Q: What does DFT-PBEsol give for a neutral Zn-on-W antisite in WZnAl2 in I-4m2 (36-atom cell)?
A: The D(E) averaged from about 0.4 eV below to about 0.4 eV above EF is 0.230 states/eV per atom.

Task: estimate the DFT-HSE06 result for a neutral vacant Ge site (site 3 of 4) in trigonal Sn₇Ge₄Si in P3m1 (36-atom host supercell, chemical potentials taken from the elemental phases) (remark: doubtful: it includes the strain energy of another functional's geometry).
Answer: formation energy E_f 2.26 eV

Q: What does DFT-PBEsol give for tetragonal PdPtIn₂ in P4/mmm?
A: The mean atomic volume is 17.3 Å³ per atom.

Q: What does DFT-PBEsol give for monoclinic Sc₂Ge₂Te₅ in Cm?
A: The direction-averaged hole mass mh (harmonic mean) is 0.180 mₑ, the Voigt–Reuss–Hill shear modulus is 28.51 GPa, the isotropic Young's modulus in the Voigt–Reuss–Hill (VRH) scheme is 70.32 GPa, the ν_VRH is 0.233 and the vL (polycrystal) is 3.762 km/s.

Task: estimate the DFT-r2SCAN result for hexagonal CaPtP in P6̄m2.
Answer: enthalpy of formation -1.27 eV/atom

Task: estimate the DFT-PBEsol result for Sc3PdSn2 in P4/mmm.
Answer: mean atomic volume 20.5 Å³ per atom

Q: What does DFT-r2SCAN give for RhCo4 in I4/mmm?
A: The compression modulus is 208 GPa.

Task: estimate the DFT-HSE06 result for the orthorhombic MgCd₂O₃(100) surface in Cmc2₁ (15.8 Å thick film).
Answer: ⟨dNN⟩ 2.031 Å, slab thickness d between the centres of the outermost atoms 13.77 Å and smallest interatomic separation 1.947 Å

Q: What does DFT-r2SCAN give for a Zr-on-Mo substitution in alpha-MoB₂ (5.56% Zr-doped)?
A: The D(E) averaged from about 0.4 eV below to about 0.4 eV above EF is 0.462 states/eV per atom.

Task: estimate the vdW-DF3-opt1 result for tetragonal Pt₃Au in P4/mmm (remark: doubtful: it includes the strain energy of another functional's geometry).
Answer: enthalpy of formation 0.04 eV/atom

Task: estimate the r²SCAN+rVV10 result for the (110) surface of MgZrNi2Bi2 in I-42d (4.4 Å film).
Answer: E_vac − E_VBM 4.03 eV

Task: estimate the rev-vdW-DF2 result for an O-on-P substitution (site 1 of 3) in triclinic In₇N₂P₃As₂ in P1 (on 1 of 6 sublattice sites).
Answer: theoretical highest occupied to lowest unoccupied eigenvalue gap 0.000 eV

Q: What does sX-LDA give for the tetragonal Li₂O(101) surface in P4₂/mnm (10.0 Å thick film)?
A: The EA is 1.10 eV.

Q: What does DFT-PBEsol give for Mg substituting for Al (site 2 of 4) in InAl4PAs4 in Imm2 (1 in 20)?
A: The theoretical largest spacing between adjacent energy levels near the Fermi level is 1.283 eV and the theoretical highest occupied to lowest unoccupied eigenvalue gap is 0.000 eV.

Q: What does r²SCAN+rVV10 give for the (010) surface of Ta2VO6 in C2/m (3.7 Å film)?
A: The surface formation energy is 1.17 J/m2.

Task: estimate the PET-OMAD-S (machine-learned potential) result for trigonal La₃Pd₆Zn₂Al in P3̄m1.
Answer: mean atomic volume 20.1 Å³ per atom

Q: What does DFT-HSE06 give for a neutral vacant Sc site in cubic Sc₆Al₂CO in Fm3̄m (30-atom host supercell)?
A: The D(E) averaged from about 0.4 eV below to about 0.4 eV above EF is 0.353 states/eV per atom.

Q: What does DFT-PBEsol give for a neutral interstitial He atom in cubic ZrIn₆ in Fm3̄m (28-site supercell, μ_In at the In-rich limit)?
A: The formation energy E_f is 0.34 eV.

Q: What does DFT-HSE06 give for a neutral Hf vacancy in HfZrZn2 in P4/mmm (32-atom cell, from the pure elements) (remark: doubtful: it includes the strain energy of another functional's geometry)?
A: The formation energy E_f is 1.97 eV.

Task: estimate the DFT-PBEsol result for a neutral Hf antisite on the Co site in tetragonal HfCoIn₅ in P4/mmm (28-atom host supercell).
Answer: D(E) averaged from about 0.4 eV below to about 0.4 eV above EF 0.554 states/eV per atom

Q: What does MACE-MPA-0+D3(BJ) (machine-learned potential) give for triclinic Ca₂AlGaO₅ in P1?
A: The enthalpy of formation is -2.96 eV/atom.

Q: What does DFT-PBEsol give for a Sc-on-Hg substitution in cubic HgTe in F4̄3m (on 1 of 16 sublattice sites)?
A: The theoretical highest occupied to lowest unoccupied eigenvalue gap is 0.000 eV.

Task: estimate the HSE12 result for a Ge-on-Ga substitution (site 2 of 8) in trigonal Ga₈P₅As₃ in P3m1 (on 1 of 24 sublattice sites) (remark: doubtful).
Answer: total magnetic moment per cell 0.500 μB and highest spin magnetic moment among all atomic sites 0.061 μB

Q: What does DFT-PBEsol give for a neutral Mg vacancy in Mg6Y2Zr in P6/mmm (27-atom cell, from the pure elements)?
A: The formation energy E_f is 1.39 eV.

Q: What does DFT-HSE06 give for a neutral Cl-on-Br antisite in BaClBr in Pnma (24-atom cell)?
A: The theoretical largest spacing between adjacent energy levels near the Fermi level is 6.197 eV and the theoretical highest occupied to lowest unoccupied eigenvalue gap is 6.197 eV.

Q: What does DFT-PBEsol give for a neutral vacant Au site (site 3 of 5) in orthorhombic Au₅Ag in Amm2 (36-atom host supercell)?
A: The D(E) averaged from about 0.4 eV below to about 0.4 eV above EF is 0.310 states/eV per atom.

Q: What does GAM give for Ir5Rh in Amm2?
A: The D(E) averaged from about 0.2 eV below to about 0.2 eV above EF is 1.347 states/eV per atom.

Task: estimate the r²SCAN+D3(BJ)-ATM result for a neutral Pd vacancy in PdAg2F5 in P-1 (32-atom cell, from the pure elements).
Answer: formation energy E_f 2.52 eV

Task: estimate the HISS result for an As-on-Se substitution (site 2 of 2) in trigonal Ti₃S₄Se₂ in P3m1 (on 1 of 8 sublattice sites).
Answer: D(E) averaged from about 0.4 eV below to about 0.4 eV above EF 0.093 states/eV per atom

Q: What does DFT-PBEsol give for the orthorhombic Pb₃SeTe₂(010) surface in Pmmn (6.4 Å thick film)?
A: The E_vac − E_VBM is 4.41 eV.

Q: What does DFT-r2SCAN give for the monoclinic Y₄Co₄Ga(010) surface in C2/m (4.0 Å thick film)?
A: The surface formation energy is 1.33 J/m2.

Q: What does optPBE-vdW give for a (110)-cut slab of Y₃Au₂Zn (~13 Å thick)?
A: The work function Φ is 3.61 eV.